crystal; symmetry; case; theory; remark; minimum incident H ion energy to transfer the threshold displacement energy (any surviving defect) [eV]; minimum incident He ion energy to transfer the threshold displacement energy (any surviving defect) [eV]; minimum incident B ion energy to transfer the threshold displacement energy (any surviving defect) [eV]; minimum incident F ion energy to transfer the threshold displacement energy (any surviving defect) [eV]; minimum incident Ar ion energy to transfer the threshold displacement energy (any surviving defect) [eV]; minimum incident As ion energy to transfer the threshold displacement energy (any surviving defect) [eV]
GaN; P63mc; primary knock-on gallium atom, wurtzite lattice, 4 N nearest neighbours, simulation cell of 192 atoms at 0 K, initial velocity roughly 3° from directly away from one bonded neighbour, 67° from directly towards a bonded neighbour and at 72° to c, along a line passing 1.3 Å from the Ga atom 4.3 Å in front; r2SCAN molecular dynamics; "not checked against measurements; from the kinematics of one head-on collision with a free atom"; 422; 115; 51.0; 35.2; 25.6; 23.7
Si; Fd-3m; recoiling Si atom, bonded to 4 Si, 144-atom cell at 0 K, kicked along [-1 0.03 0.54], 40° from pointing at a bonded neighbour, on a line that passes 1.1 Å from the Si atom 3.7 Å ahead; r2SCAN molecular dynamics; "not checked against measurements; the damage lies in a narrow window, as a stronger kick left none; may be too low, as the damage wasn't relaxed; from the kinematics of one head-on collision with a free atom"; 177; 54.3; 29.5; 24.6; 24.4; 29.9
CSi; P63mc; primary knock-on silicon atom, polytype 4H, site: one of the inequivalent positions, coordination: 4 C, cell: 192 atoms at 0 K, recoil: ≈3° off a bond axis and toward that neighbor, angle to closest bond direction: 3°, angle to c: 109°, impact parameter: 0.1 Å to C lying 1.9 Å ahead; r2SCAN molecular dynamics; "not checked against measurements; from the kinematics of one head-on collision with a free atom"; 161; 49.5; 26.9; 22.4; 22.3; 27.2
AsGa; F-43m; primary knock-on arsenic atom, 4-fold coordinated by Ga, 144 atoms in the cell, 0 K, knock-on direction ≈3° from [100] and 52° from an outward bond vector, Ga atom 4.3 Å ahead and 1.9 Å off that line; r2SCAN molecular dynamics; "not checked against measurements; from the kinematics of one head-on collision with a free atom"; 239; 64.9; 28.4; 19.4; 13.8; 12.5
N2OSi2; -; primary knock-on oxygen atom, 200-atom sinoite supercell with a > b > c at 0 K, struck atom 2-fold coordinated by Si, momentum tilted approx. 3° from [0-10], at 100° to the direction of a bonded atom; r2SCAN molecular dynamics; "this method missed its lab check in oxides; from the kinematics of one head-on collision with a free atom"; 56.0; 19.5; 13.0; 12.6; 15.3; 21.6
N4Si3; -; primary knock-on nitrogen atom, β-Si3N4 structure, PKA off the threefold axes with 3 Si neighbors, 182-atom supercell, 0 K, recoil direction [-0.17 0.03 0.14 1], 56° from the direction to a bonded neighbor, impact parameter 1.4 Å with the Si atom 1.0 Å ahead; r2SCAN molecular dynamics; "not checked against measurements; from the kinematics of one head-on collision with a free atom"; 78.6; 28.5; 20.0; 20.2; 25.6; 37.1
ordered Si0.5Ge0.5; F-43m; primary knock-on silicon atom, [-1 1 0.2] knock-on in a 144-atom cell at 0 K, 4-fold coordinated by Ge, launched 43° from the vector to a bonded neighbour, initial line of flight passing 0.5 Å from the Si atom 3.9 Å ahead; r2SCAN molecular dynamics; "not checked against measurements; from the kinematics of one head-on collision with a free atom"; 85.2; 26.1; 14.2; 11.8; 11.8; 14.4
O2Si; -; primary knock-on oxygen atom, alpha-quartz lattice, 180-atom simulation box at 0 K, [-0.37 -0.63 1 -0.83] recoil from a site 2-fold coordinated by Si, 23° off head-on with a bonded neighbor, Si atom 1.5 Å along and 0.6 Å off the launch line; r2SCAN molecular dynamics; "this method missed its lab check in oxides; the damage lies in a narrow window, as a stronger kick left none; from the kinematics of one head-on collision with a free atom"; 153; 53.4; 35.5; 34.5; 41.9; 59.0